compound  case  method  remark  result
gas-phase protolysis Cu(acac)2 + HCOOH → Cu(HCOO)(acac) + Hacac  Hacac: acetylacetone (enol), acac: acetylacetonate  transition-state theory with Eckart tunneling on PW6B95-D3(BJ)//ωB97X-D3(BJ)  the same calculation in ωB97M-V missed its lab check on rates; overstated, as the saddle lies below the reactants  log10(k_∞/cm³ molecule⁻¹ s⁻¹) at 100 °C -15.2; log10(k_∞/cm³ molecule⁻¹ s⁻¹) at 200 °C -15.1; log10(k_∞/cm³ molecule⁻¹ s⁻¹) at 300 °C -15.0; log10(k_∞/cm³ molecule⁻¹ s⁻¹) at 400 °C -14.9
interstitial O in amorphous In-Zn-O with an In/Zn atomic ratio of 2/1  site relaxing to a peroxide at q = 0, first O: d(O–In) = 2.07, 2.37 Å, second O: d(O–Zn) = 2.02 Å, d(O–In) = 2.26, 2.28 Å  HISS  a learned potential made the glass; not checked against measurements, and a related check on crystals missed; a single hole may be bound too weakly; one site in one model; includes a lasting rearrangement of the glass  correlation energy U including structural relaxation -1.39 eV
O-vacancy defect close to the Al2O3-on-In0.5Ga0.5As(001) interface (In0.5Ga0.5As termination: As)  1.8 Å into the amorphous Al2O3 from interface 1, the upper As-terminated (001) face of In0.5Ga0.5As against Al2O3, total charge +1, reaction: H in the O vacancy → the vacancy + H on a nearby anion  r2SCAN + transition-state theory with a kT/h prefactor  one path at one site in one model; an end point may not be fully relaxed; more than one step, with one saddle converged; not checked against measurements  log10 k_f (k_f in s⁻¹, ZPE-corrected) at 125 °C -1.3; log10 k_f (k_f in s⁻¹, ZPE-corrected) at 400 °C 4.7
hexagonal GaN  Cu incorporated on the Ga sublattice, total magnetic moment 1 μB for q = -1 and 0 μB for q = -2  hybrid DFT (HSE06)  such values missed their lab check  Franck–Condon relaxation energy in charge state -1 after a vertical transition from charge state -2 0.51 eV; Huang-Rhys parameter for charge state -1, from the relaxed geometry of charge state -2 8.4; effective vibrational energy ħΩ of the charge -1 state along the -1/-2 configuration coordinate 54 meV; Franck–Condon relaxation energy in charge state -2 after a vertical transition from charge state -1 0.47 eV; Huang-Rhys parameter for charge state -2, from the relaxed geometry of charge state -1 8.3; effective vibrational energy ħΩ of the charge -2 state along the -1/-2 configuration coordinate 49 meV